DFT-r2SCAN predicts that Mo$_2$SbS$_2$ [P2$_1$/m] has a crystallographic density D$_x$ of 6.53 g/cm3, a signed distance to the hull of all other phases (positive above) of -7 meV/atom, a cohesion energy of 4.55 eV atom⁻¹ and a DOS at the Fermi level of 0.36 per eV per atom.
r²SCAN+rVV10 gives In$_4$GaAs$_5$ [R3m] a crystallographic density D$_x$ of 5.55 g/cm3, a signed distance to the hull of all other phases (positive above) of 18 meV/atom and a cohesion energy of 3.24 eV atom⁻¹.